Calculations on Bi2P2Ti3Zr (No. 164) (4% unlike-species pairs, P3m1 ordering) with r2SCAN-L (remark: doubtful: it includes the strain energy of another functional's geometry) yield an energy relative to the P3m1 ordering with 27% unlike pairs of 2.421 meV atom⁻¹.